Crystal & System & Method & Remark & Result \\
\hline
amorphous GeSe network & reaction Ge-Se + H2O → Ge-OH + H-Se of one molecule with one Ge-Se bond, at one Ge–Se–Ge linkage of 94°, 2.4 Å breaking bond selected for a low-energy final state, target Ge bonded to 4 Se, leaving Se to 2 Ge & r2SCAN+rVV10 & a learned potential made the glass; a higher saddle may lie on the way & ZPE correction to the barrier measured from the separated reactants (free gas and empty glass) 0.04 eV \\
hydroxylated (101) surface of α-cristobalite SiO₂, 4.9 OH nm⁻², all single silanols & reaction O-Ta(NMe2)4* + O3 → O-Ta(NMe2)3(NMeCH2-OOOH)* (oxidant's insertion; following O-H* + Ta(NMe2)5 → O-Ta(NMe2)4* + HNMe2; the grafted Ta is bonded to one O of the surface), in-plane supercell area 1.63 nm² & r2SCAN+rVV10 & - & ZPE correction to the apparent activation barrier, measured from the separated reactants 0.01 eV; ZPE(product) − ZPE(separated reactants) 0.12 eV \\
β-phase Si₃N₄ (10-10) surface functionalized with NH₂ at 4.5 groups/nm² and NH at 4.5 groups/nm² & etch step (*N)3Si(NH2) + HCl(g) → (*N)2SiCl(NH2) + *NH (HCl breaking the Si-N back bond), A_cell = 1.32 nm² & r2SCAN+rVV10 & the saddle covers only a later part of the step & change in zero-point energy from the separated reactants to the transition state 0.14 eV \\
hydroxylated monoclinic HfO2(-111), with 2.3 terminal OH and 2.3 bridging OH per nm² & reaction O-H* + WCl5 → O-WCl4* + HCl (first ligand exchange), 1.31 nm² cell & r2SCAN+rVV10 & - & ZPE correction to the apparent activation barrier, measured from the separated reactants -0.11 eV; zero-point energy correction to the reaction energy from the separated reactants to the separated products -0.10 eV \\